hybrid DFT (HSE06) gives FrRbSe4 [C2/m] (remark: doubtful: it relaxed to a cell whose proportions differ from the given one's by over 8%) a mean density of states in a window of roughly ±0.4 eV centred on EF of 0.346 states/eV per atom. LAK gives Ba3GaO5 [I4/mcm] a mean density of states in a window of roughly ±0.4 eV centred on EF of 1.045 states/eV per atom. MS-PBEl gives MoV₃S₅Se₃ [P3m1, no. 156] a mean density of states in a window of roughly ±0.4 eV centred on EF of 0.188 states/eV per atom, a degree of spin polarisation around EF of -47.06 % and a maximum local spin moment of 1.012 μB. r2SCAN+rVV10 gives Pt2B [P4/mmm] a mean density of states in a window of roughly ±0.4 eV centred on EF of 0.264 states/eV per atom. DFT-LDA gives Zn₂Ag₄CaSr₅ [C2/m, no. 12] a mean density of states in a window of roughly ±0.4 eV centred on EF of 0.702 states/eV per atom. HSEsol predicts that ZnLiZr₂Sc₈ [I4/mmm, no. 139] has a mean density of states in a window of roughly ±0.4 eV centred on EF of 0.869 states/eV per atom. optB88-vdW gives CoFeCaSiP [Imm2, no. 44] a mean density of states in a window of roughly ±0.4 eV centred on EF of 0.552 states/eV per atom and a CaCo₂SiP–CaFe₂SiP mixing energy (I4mm endmembers as reference) of -19.72 meV per atom. DFT (PBEsol) gives MnCoNi10 [C2/m] a mean density of states in a window of roughly ±0.4 eV centred on EF of 1.263 states/eV per atom, a degree of spin polarisation around EF of -45.74 %, a Voigt–Reuss–Hill shear modulus of 111.9 GPa, a Young's modulus (Voigt–Reuss–Hill average) of 287.9 GPa, a highest zone-center phonon frequency of the computed cell of 310.2 1/cm and a maximum local spin moment of 3.042 μB. r2SCAN+SOC gives MgMo2O4 [Fd-3m] (at 12 GPa) a mean density of states in a window of roughly ±0.4 eV centred on EF of 0.430 states/eV per atom. DFT (r2SCAN) gives ordered Sn₀.₂₅Si₀.₇₅ [P3m1, no. 156] (on the lattice of GeSi3) a mean density of states in a window of roughly ±0.4 eV centred on EF of 0.101 states/eV per atom. TPSS predicts that In₂WSbO₈ [Cmmm, no. 65] has a mean density of states in a window of roughly ±0.4 eV centred on EF of 0.117 states/eV per atom. r2SCAN+SOC predicts that La3P2Te [Immm] has a mean density of states in a window of roughly ±0.4 eV centred on EF of 0.345 states/eV per atom. BEEF-vdW gives TaNbN2 [Amm2] a mean density of states in a window of roughly ±0.4 eV centred on EF of 0.199 states/eV per atom and a NbN–TaN mixing energy (P63/mmc endmembers as reference) of -6.064 meV per atom. DFT (r2SCAN) gives MoTeS₄ [P2/m, no. 10] a mean density of states in a window of roughly ±0.4 eV centred on EF of 0.200 states/eV per atom, a degree of spin polarisation around EF of 95.56 % and a maximum local spin moment of 1.868 μB. HSE12s gives Nb₂Ti₂SeS [Imma, no. 74] a mean density of states in a window of roughly ±0.4 eV centred on EF of 0.466 states/eV per atom. optB88-vdW gives WMoTa₂S₈ [P1, no. 1] (remark: doubtful: the cells may differ in a second way, such as a distortion that only some of them made, so their differences needn't come from the stated change) a mean density of states in a window of roughly ±0.4 eV centred on EF of 0.450 states/eV per atom. BEEF-vdW predicts that Ti2AgCu [P4mm] has a mean density of states in a window of roughly ±0.4 eV centred on EF of 0.681 states/eV per atom. DFT (r2SCAN) predicts that PdNiCo₄Fe₆ [C2/m, no. 12] (remark: doubtful: it relaxed to a cell whose proportions differ from the given one's by over 8%) has a mean density of states in a window of roughly ±0.4 eV centred on EF of 0.756 states/eV per atom, a degree of spin polarisation around EF of -64.28 % and a maximum local spin moment of 3.143 μB. DFT (r2SCAN) gives Zr2HfNbSe8 [C2/m] (+2% biaxial strain in the (100) plane, other dimensions held) a mean density of states in a window of roughly ±0.4 eV centred on EF of 0.362 states/eV per atom. LDA (VWN) predicts that TiNb2Al9 [Fmmm] (at 7.5 GPa) has a mean density of states in a window of roughly ±0.4 eV centred on EF of 0.277 states/eV per atom. DFT (PBEsol) predicts that In₂B₅N₄As₃ [Cm, no. 8] has a mean density of states in a window of roughly ±0.4 eV centred on EF of 0.204 states/eV per atom. WC predicts that Ge₅C [P2₁, no. 4] (+1.5% uniaxial strain along [010]) has a mean density of states in a window of roughly ±0.4 eV centred on EF of 0.268 states/eV per atom. MVS gives Nb₄Si₃GeS₄ [I4̄2m, no. 121] (on the lattice of Nb4Si3GeSe4) a mean density of states in a window of roughly ±0.4 eV centred on EF of 0.376 states/eV per atom. vdW-DF2 predicts that HfVN2 [P-6] has a mean density of states in a window of roughly ±0.4 eV centred on EF of 0.720 states/eV per atom.